First-principles data

The band of the antisymmetric Al-N stretch of N bonded to three Al and Hf (mixed with the Hf-N stretch of N bonded to three Al and Hf; the highest in wavenumber of 3 such; one mode per cell) at the reacting site after the step Hf(NMe2)4 → Hf(NMe2)3* + NMe2* on bare AlN(10-10) (0.9 nm² cell) was studied in r²SCAN+rVV10 (remark: the product may have lower forms), where its ⟨d⟩ of the stretching bonds equals 1.883 Å, its longitudinal Cartesian force constant between the bonded atoms equals 8.6 eV/Å² and its weight of the assigned motion in the band equals 67 %.